TASK on r²SCAN geometries predicts that InP (F-43m) with Y on 3.12% of the In sites (6.1×10²⁰ cm⁻³) (periodic array of neutral dopants, at the undoped r2SCAN+rVV10 lattice, no spin-orbit coupling) (remark: not checked against measurements) has a number of free carriers per dopant in the host's bands of 0.00.

HISS gives Ir_Al in wurtzite aluminium nitride (spin state with total moment 2 μB for defect charge -2 and 1 μB for defect charge -3, metastable form of the defect at charge -3) a mass-weighted displacement ΔQ between the charge states (-2/-3) of 3.77 amu^½ Å and a largest displacement of an atom between the charge states (-2/-3) of 0.24 Å.

r²SCAN + one-dimensional multiphonon theory with HSE06 coupling predicts that interstitial Ru in zinc-blende GaAs (F-43m) (net spin 0 μB at charge +2 and 1 μB at charge +1) (remark: the carrier changes its orbital on the way; other routes probably dominate; such values missed their lab check badly, and real capture can be far faster) has a direct multiphonon capture cross-section at 300 K (hole capture at charge +1) of 4.1e-19 cm².

optB88-vdW on rev-vdW-DF2 geometries gives an ordered monolayer of the thiol C18H38S (R-SH → RS* + H*, R = octadecyl, H* on a surface anion) on bare rutile GeO2(110) (2.8 molecules per nm², 1 per cell) (remark: not checked against measurements; sensitive to the slab's thickness) a reaction energy per molecule (from the uncoated surface and the gas, negative if favourable) of -3.58 eV.